Relaxed structures from a DFT study of the reaction Ga(CH3)3(g) + NH2* → NH(Ga(CH3)2)* + CH4(g) (exchange with a surface group; the two bonds swap partners) at a surface Ga atom on otherwise clean GaN(10-10)

They can include metastable forms and reference structures, such as a clean host or a free molecule. Learned potentials proposed many of the starting structures, and made any amorphous part.

A slab (C3Ga49H28N49), relaxed in r2SCAN+rVV10 with the first 48 atoms held:
129
Lattice="12.7076 0 0 0 10.3482 0 0 0 27.5" pbc="T T F"
H 0 4.658 6
H 3.177 4.658 6
H 6.354 4.658 6
H 9.531 4.658 6
H 0 9.832 6
H 3.177 9.832 6
H 6.354 9.832 6
H 9.531 9.832 6
H 0 2.281 6.529
H 3.177 2.281 6.529
H 6.354 2.281 6.529
H 9.531 2.281 6.529
H 0 7.455 6.529
H 3.177 7.455 6.529
H 6.354 7.455 6.529
H 9.531 7.455 6.529
Ga 0 0 7.483
Ga 3.177 0 7.483
Ga 6.354 0 7.483
Ga 9.531 0 7.483
N 0 1.949 7.483
N 3.177 1.949 7.483
N 6.354 1.949 7.483
N 9.531 1.949 7.483
Ga 0 5.174 7.483
Ga 3.177 5.174 7.483
Ga 6.354 5.174 7.483
Ga 9.531 5.174 7.483
N 0 7.123 7.483
N 3.177 7.123 7.483
N 6.354 7.123 7.483
N 9.531 7.123 7.483
Ga 1.589 2.587 8.4
Ga 4.765 2.587 8.4
Ga 7.942 2.587 8.4
Ga 11.119 2.587 8.4
N 1.589 4.536 8.4
N 4.765 4.536 8.4
N 7.942 4.536 8.4
N 11.119 4.536 8.4
Ga 1.589 7.761 8.4
Ga 4.765 7.761 8.4
Ga 7.942 7.761 8.4
Ga 11.119 7.761 8.4
N 1.589 9.71 8.4
N 4.765 9.71 8.4
N 7.942 9.71 8.4
N 11.119 9.71 8.4
N 1.597 1.93 10.223
N 4.758 1.926 10.218
N 7.936 1.93 10.222
N 11.125 1.927 10.222
Ga 1.586 5.126 10.243
Ga 4.764 5.137 10.231
Ga 7.944 5.129 10.244
Ga 11.12 5.13 10.248
N 1.59 7.094 10.221
N 4.766 7.1 10.22
N 7.941 7.095 10.223
N 11.118 7.096 10.221
Ga 1.586 10.317 10.243
Ga 4.764 10.316 10.239
Ga 7.945 10.315 10.243
Ga 11.121 10.311 10.246
Ga 0.014 2.582 11.126
Ga 6.333 2.574 11.124
Ga 9.533 2.584 11.103
Ga 0 7.762 11.106
Ga 3.175 7.768 11.099
Ga 6.355 7.768 11.099
Ga 9.532 7.761 11.107
Ga 3.182 2.571 11.156
N 0.001 4.521 11.161
N 3.193 4.517 11.156
N 6.341 4.52 11.164
N 9.527 4.522 11.169
N 0.001 9.697 11.163
N 3.178 9.7 11.156
N 6.353 9.698 11.158
N 9.53 9.697 11.163
N 0.006 1.909 12.998
N 3.177 1.932 13.01
N 6.341 1.926 12.981
N 9.534 1.906 12.995
Ga 3.129 5.122 13.017
Ga 6.389 5.132 13.028
N 3.187 7.072 12.992
N 6.35 7.077 13
N 9.527 7.078 13.001
N 12.706 7.076 12.993
Ga 0.01 5.124 13.083
Ga 9.535 5.13 13.098
Ga 0 10.314 13.088
Ga 3.168 10.332 13.064
Ga 6.36 10.328 13.068
Ga 9.533 10.309 13.088
Ga 7.937 2.716 13.613
Ga 11.128 2.719 13.636
Ga 1.59 7.89 13.63
Ga 4.762 7.924 13.611
Ga 7.942 7.907 13.634
Ga 11.122 7.898 13.636
Ga 1.582 2.686 13.785
Ga 4.76 2.545 13.932
N 1.597 4.525 13.882
N 4.765 4.49 13.871
N 7.933 4.511 13.9
N 11.123 4.512 13.894
N 1.595 9.68 13.876
N 4.764 9.709 13.886
N 7.936 9.697 13.89
N 11.12 9.688 13.892
H 4.739 4.8 14.843
H 1.841 1.318 15.351
H 4.78 0.885 15.669
N 4.794 1.906 15.746
H 1.135 2.98 15.865
C 1.634 2.046 16.161
H 5.682 2.132 16.189
H 3.152 5.005 16.284
H 0.901 1.501 16.762
Ga 3.353 2.552 17.108
C 3.653 4.52 17.128
H 4.719 4.776 17.115
H 3.242 4.961 18.039
H 3.678 0.409 18.5
C 3.766 1.478 18.707
H 4.781 1.669 19.065
H 3.084 1.711 19.527

A slab (C3Ga49H28N49), relaxed in r2SCAN+rVV10 with the first 48 atoms held:
129
Lattice="12.7076 0 0 0 10.3482 0 0 0 27.5" pbc="T T F"
H 0 4.658 6
H 3.177 4.658 6
H 6.354 4.658 6
H 9.531 4.658 6
H 0 9.832 6
H 3.177 9.832 6
H 6.354 9.832 6
H 9.531 9.832 6
H 0 2.281 6.529
H 3.177 2.281 6.529
H 6.354 2.281 6.529
H 9.531 2.281 6.529
H 0 7.455 6.529
H 3.177 7.455 6.529
H 6.354 7.455 6.529
H 9.531 7.455 6.529
Ga 0 0 7.483
Ga 3.177 0 7.483
Ga 6.354 0 7.483
Ga 9.531 0 7.483
N 0 1.949 7.483
N 3.177 1.949 7.483
N 6.354 1.949 7.483
N 9.531 1.949 7.483
Ga 0 5.174 7.483
Ga 3.177 5.174 7.483
Ga 6.354 5.174 7.483
Ga 9.531 5.174 7.483
N 0 7.123 7.483
N 3.177 7.123 7.483
N 6.354 7.123 7.483
N 9.531 7.123 7.483
Ga 1.589 2.587 8.4
Ga 4.765 2.587 8.4
Ga 7.942 2.587 8.4
Ga 11.119 2.587 8.4
N 1.589 4.536 8.4
N 4.765 4.536 8.4
N 7.942 4.536 8.4
N 11.119 4.536 8.4
Ga 1.589 7.761 8.4
Ga 4.765 7.761 8.4
Ga 7.942 7.761 8.4
Ga 11.119 7.761 8.4
N 1.589 9.71 8.4
N 4.765 9.71 8.4
N 7.942 9.71 8.4
N 11.119 9.71 8.4
N 1.597 1.93 10.223
N 4.758 1.926 10.218
N 7.936 1.93 10.222
N 11.125 1.927 10.222
Ga 1.586 5.126 10.244
Ga 4.764 5.137 10.231
Ga 7.944 5.129 10.244
Ga 11.12 5.13 10.248
N 1.59 7.094 10.221
N 4.766 7.1 10.22
N 7.941 7.095 10.222
N 11.118 7.096 10.221
Ga 1.585 10.317 10.243
Ga 4.764 10.316 10.239
Ga 7.945 10.315 10.243
Ga 11.121 10.311 10.246
Ga 0.014 2.582 11.126
Ga 6.333 2.574 11.124
Ga 9.533 2.584 11.103
Ga 0 7.762 11.106
Ga 3.175 7.768 11.099
Ga 6.355 7.767 11.099
Ga 9.532 7.761 11.107
Ga 3.182 2.571 11.157
N 0.001 4.521 11.161
N 3.193 4.517 11.156
N 6.341 4.52 11.164
N 9.527 4.522 11.169
N 0.001 9.697 11.163
N 3.178 9.699 11.156
N 6.353 9.698 11.158
N 9.53 9.697 11.163
N 0.005 1.909 12.999
N 3.176 1.932 13.01
N 6.341 1.927 12.98
N 9.533 1.906 12.995
Ga 3.128 5.122 13.017
Ga 6.389 5.132 13.028
N 3.187 7.072 12.992
N 6.35 7.077 13
N 9.527 7.078 13.001
N 12.706 7.076 12.993
Ga 0.01 5.124 13.083
Ga 9.535 5.13 13.097
Ga 0 10.313 13.088
Ga 3.168 10.332 13.063
Ga 6.361 10.328 13.067
Ga 9.533 10.309 13.088
Ga 7.937 2.716 13.612
Ga 11.127 2.719 13.635
Ga 1.59 7.89 13.63
Ga 4.762 7.924 13.611
Ga 7.942 7.907 13.634
Ga 11.122 7.897 13.635
Ga 1.581 2.684 13.788
Ga 4.76 2.544 13.933
N 1.597 4.524 13.881
N 4.765 4.489 13.873
N 7.933 4.511 13.9
N 11.123 4.512 13.894
N 1.595 9.679 13.876
N 4.764 9.709 13.884
N 7.936 9.697 13.89
N 11.12 9.688 13.892
H 4.74 4.8 14.845
H 1.872 1.307 15.353
H 4.793 0.878 15.66
N 4.801 1.899 15.745
H 1.195 2.992 15.85
C 1.653 2.039 16.155
H 5.691 2.127 16.184
H 3.169 4.974 16.301
H 0.89 1.519 16.739
Ga 3.368 2.523 17.125
C 3.661 4.491 17.151
H 4.726 4.753 17.152
H 3.234 4.93 18.057
H 4.646 0.807 18.565
C 3.771 1.441 18.728
H 2.939 0.785 18.989
H 3.982 2.072 19.594

A slab (C2Ga49H24N49), relaxed in r2SCAN+rVV10 with the first 48 atoms held:
124
Lattice="12.7076 0 0 0 10.3482 0 0 0 27.5" pbc="T T F"
H 0 4.658 6
H 3.177 4.658 6
H 6.354 4.658 6
H 9.531 4.658 6
H 0 9.832 6
H 3.177 9.832 6
H 6.354 9.832 6
H 9.531 9.832 6
H 0 2.281 6.529
H 3.177 2.281 6.529
H 6.354 2.281 6.529
H 9.531 2.281 6.529
H 0 7.455 6.529
H 3.177 7.455 6.529
H 6.354 7.455 6.529
H 9.531 7.455 6.529
Ga 0 0 7.483
Ga 3.177 0 7.483
Ga 6.354 0 7.483
Ga 9.531 0 7.483
N 0 1.949 7.483
N 3.177 1.949 7.483
N 6.354 1.949 7.483
N 9.531 1.949 7.483
Ga 0 5.174 7.483
Ga 3.177 5.174 7.483
Ga 6.354 5.174 7.483
Ga 9.531 5.174 7.483
N 0 7.123 7.483
N 3.177 7.123 7.483
N 6.354 7.123 7.483
N 9.531 7.123 7.483
Ga 1.589 2.587 8.4
Ga 4.765 2.587 8.4
Ga 7.942 2.587 8.4
Ga 11.119 2.587 8.4
N 1.589 4.536 8.4
N 4.765 4.536 8.4
N 7.942 4.536 8.4
N 11.119 4.536 8.4
Ga 1.589 7.761 8.4
Ga 4.765 7.761 8.4
Ga 7.942 7.761 8.4
Ga 11.119 7.761 8.4
N 1.589 9.71 8.4
N 4.765 9.71 8.4
N 7.942 9.71 8.4
N 11.119 9.71 8.4
N 1.593 1.928 10.215
N 4.768 1.925 10.206
N 7.931 1.931 10.226
N 11.121 1.928 10.226
Ga 1.586 5.128 10.245
Ga 4.766 5.138 10.232
Ga 7.943 5.126 10.247
N 1.588 7.094 10.222
N 4.767 7.099 10.221
N 7.941 7.094 10.224
N 11.12 7.095 10.223
Ga 1.589 10.315 10.244
Ga 4.765 10.317 10.235
Ga 7.942 10.316 10.245
Ga 11.12 10.311 10.242
Ga 11.121 5.128 10.251
Ga 0.011 2.583 11.121
Ga 3.194 2.577 11.123
Ga 6.327 2.573 11.146
Ga 9.526 2.583 11.113
Ga 0 7.761 11.114
Ga 3.173 7.76 11.098
Ga 6.356 7.764 11.1
Ga 9.533 7.761 11.11
N 0.004 4.521 11.169
N 3.192 4.525 11.16
N 6.338 4.521 11.168
N 9.527 4.521 11.169
N 0 9.696 11.155
N 3.188 9.689 11.159
N 6.343 9.696 11.164
N 9.531 9.696 11.153
N 3.196 1.926 12.938
Ga 3.155 0.001 13.047
N 0.012 1.91 13.013
N 6.322 1.932 12.999
N 9.53 1.908 13.005
Ga 3.142 5.112 13.032
Ga 6.382 5.114 13.039
N 0.007 7.07 13.005
N 3.182 7.069 13.001
N 6.345 7.071 13.006
N 9.529 7.072 13.001
Ga 6.374 0 13.058
Ga 0.008 5.118 13.101
Ga 9.531 5.123 13.097
Ga 9.539 10.309 13.076
Ga 12.704 10.313 13.077
Ga 7.921 2.705 13.642
Ga 11.125 2.719 13.646
Ga 1.589 7.9 13.649
Ga 4.76 7.9 13.609
Ga 7.945 7.899 13.638
Ga 11.122 7.891 13.64
Ga 1.634 2.687 13.679
N 1.592 9.692 13.848
N 7.943 9.688 13.847
N 1.601 4.498 13.897
N 4.763 4.48 13.894
N 7.933 4.507 13.898
N 11.12 4.512 13.897
N 4.767 9.708 13.913
N 11.121 9.683 13.879
Ga 4.726 2.509 14.044
H 4.75 4.811 14.86
N 4.382 1.752 15.675
Ga 4.703 10.224 15.953
H 3.258 8.085 16.229
H 2.231 9.508 16.432
H 7.287 10.34 16.381
H 4.64 2.316 16.478
H 6.685 8.711 16.656
C 3.216 9.1 16.657
C 6.447 9.774 16.782
H 3.313 8.971 17.738
H 6.381 9.954 17.859
